Computed values

transition-state theory on rev-vdW-DF2//r2SCAN+rVV10 (no better than guessing on published processes) gives the initial uptake of RuO4 after the inhibitor HCOOH (100 Pa; a layer with a one-molecule gap in each cell wherever it stays) on clean TiN(100) versus amorphous SiO₂ with a surface OH density of 4.1 per nm² (precursor gas at 10 Pa) (remark: this method missed its lab check on sticking probabilities; first steps on ideal surfaces, not a film's selectivity; one patch of a glass that a learned potential made; the slab has a lower form; this approach missed its lab check on selectivity; uptake on SiO2 may be too low; uptake on TiN(100) may be too high) a decades of uptake selectivity, TiN(100) over SiO₂, at 150 °C of 6.9, a decades of uptake selectivity, TiN(100) over SiO₂, at 250 °C of 6.3 and a decades of uptake selectivity, TiN(100) over SiO₂, at 350 °C of 6.2.